Simulation summary

## monoclinic HfO2 (P21/c), Ca on Hf's site next to S on O's site, charge +1, spin 1/2, on the O site with 3 Hf at a mean 2.08 Å, about C1 symmetry, nucleus: O with 4 Hf at 2.12 to 2.28 Å, 2.82 Å from the atom with the most spin
r2SCAN on HSE06 geometries results
remark: this charge is never the stable one
¹⁷O NQCC: -0.90 MHz
integrated spin magnetization in the atom's Voronoi volume: 0.013 electrons

## ZrHfO4 (Pc, no. 7), Cr on the Hf site (Cr_Hf), polar orthorhombic phase, Hf and Zr in alternate (001) planes, charge +1, spin 1/2, about C1 symmetry, nucleus: O with 1 Cr at 1.86 Å and 2 Zr at 2.10 to 2.21 Å, 1.86 Å from the atom with the most spin
r2SCAN on HSE06 geometries results
remark: may be spin-contaminated
¹⁷O NQCC: -4.58 MHz
integrated spin magnetization in the atom's Voronoi volume: 0.036 electrons

## α-Al2O3 (R-3c), Nb on Al's site, charge -1, spin 3/2, about C3 symmetry, nucleus: O with 3 Al at 1.79 to 1.93 Å and 1 Nb at 2.11 Å, 2.11 Å from the atom with the most spin, mean of 3 alike
r2SCAN on HSE06 geometries results
¹⁷O NQCC: 2.11 MHz
integrated spin magnetization in the atom's Voronoi volume: 0.119 electrons

## monoclinic ZrO2, complex formed by Al on the Zr site and F on the O site (Al_Zr–F_O), charge +1, spin 1/2, on the O site with 3 Zr at a mean 2.09 Å, about C1 symmetry, nucleus: O with 4 Zr at 2.15 to 2.32 Å, 2.55 Å from the atom with the most spin
r2SCAN on HSE06 geometries results
remark: a lower, rearranged state exists
¹⁷O NQCC: -0.90 MHz
integrated spin magnetization in the atom's Voronoi volume: 0.024 electrons